DFT (PBEsol) run on GaPt3Y4 in Pmm2, #25, ε_biax = +1% in the (001) plane finished: calculated VBM–CBM gap = 0.0 eV
HSE06@PBE run on Zn5PbS6 in P3m1, #156 finished: calculated VBM–CBM gap = 1.4 eV
DD-r²SCANH run on C6H14P4O4Te2 in P-1, +2.4% biaxial strain in the (001) plane finished: calculated VBM–CBM gap = 1.7 eV
HSE06 hybrid DFT run on AuTaF6 in P42/mcm, on the lattice of AgTaF6 finished: calculated VBM–CBM gap = 3.7 eV
DFT-LDA run on GaNi6Mn in P-6m2, #187 finished: calculated VBM–CBM gap = 0.0 eV
GW (G0W0 from HSE06) run on C4H11NO2Se in Pmn21, #31, keeping the C4H11NO2S lattice finished: calculated VBM–CBM gap = 7.6 eV
HSE06 hybrid DFT run on CrRbTe2O8 in P-3, #147 finished: calculated VBM–CBM gap = 3.6 eV
DFT-LDA run on Pd5V4Nb in P4/mmm, #123 finished: calculated VBM–CBM gap = 0.0 eV
HSE06 hybrid DFT run on PbMg2F6 in P-31m, #162 finished: calculated VBM–CBM gap = 6.8 eV
HSE06 hybrid DFT run on SrSbS4 in P-1, #2 finished: calculated VBM–CBM gap = 1.6 eV
vdW-DF2 run on C8H7NTe2 in P21 finished: calculated VBM–CBM gap = 0.5 eV
DFT-LDA run on PdCu6Al7 in P2/m finished: calculated VBM–CBM gap = 0.0 eV
HSE06 hybrid DFT run on ZnCuP2O7 in C2/m, #12 (remark: not the ground state) finished: calculated VBM–CBM gap = 3.3 eV
DFT (PBEsol) run on Pd3W in Pm-3m, #221 finished: calculated VBM–CBM gap = 0.0 eV
sX-LDA run on K2UO4 in I4/mmm finished: calculated VBM–CBM gap = 3.7 eV
BEEF-vdW run on Al2LiIO6 in R3, #146, keeping the LiNi2IO6 lattice finished: calculated VBM–CBM gap = 3.4 eV
HSE12s run on Ti3LuN4 in P63/mmc, #194 finished: calculated VBM–CBM gap = 0.0 eV
WC run on GaB3N2P2, sheet, +2% uniaxial strain in its plane, at right angles to a shortest lattice vector finished: calculated VBM–CBM gap = 1.7 eV
PBEsol+DMFT run on Ir2CoSi4 in C2/m, #12, keeping the CoIr2Ge4 lattice finished: calculated VBM–CBM gap = 0.0 eV
HSE12 run on VTl2SCl5 in I4mm, #107, ε_biax = +1% in the (001) plane finished: calculated VBM–CBM gap = 2.4 eV
HSE06 hybrid DFT run on AlMn4C2As in P-6m2, #187, ferromagnetic finished: calculated VBM–CBM gap = 0.0 eV
HSE06 hybrid DFT run on InSbSe2 in C2/m, #12 finished: calculated VBM–CBM gap = 0.7 eV
PBE0 run on ordered In0.5Al1.5BN3 in P3m1, #156, at p = 10 GPa finished: calculated VBM–CBM gap = 2.9 eV
r2SCAN meta-GGA run on Ir2BaBAs in I4mm, #107 finished: calculated VBM–CBM gap = 0.0 eV
DFT-LDA run on Mn2Zn2N in P4/mmm finished: calculated VBM–CBM gap = 0.0 eV
HSE06 hybrid DFT run on ordered Sc0.2In0.6Al0.2N in Imm2, #44, ε_biax = +1% in the (001) plane finished: calculated VBM–CBM gap = 1.6 eV
rVV10 run on C5H12N2S in P21/c, #14, at p = 0.5 GPa finished: calculated VBM–CBM gap = 3.7 eV
HSE06 hybrid DFT run on AuCu5Co4Hf6 in Amm2, #38 finished: calculated VBM–CBM gap = 0.0 eV
HSE12 run on Sn2AgNi in P21/m, #11, uniaxially strained by -4.5% along [010], zero transverse strain finished: calculated VBM–CBM gap = 0.0 eV
GW (G0W0 from r²SCAN) run on La2Na2SbCl5 in I4/mmm, #139 finished: calculated VBM–CBM gap = 0.6 eV
HSE06+D3(BJ) run on Ga3Cu3Se4Te2 in Cm, #8 finished: calculated VBM–CBM gap = 0.0 eV
HSE06 hybrid DFT run on Ba2NiF6 in I4/mmm finished: calculated VBM–CBM gap = 5.5 eV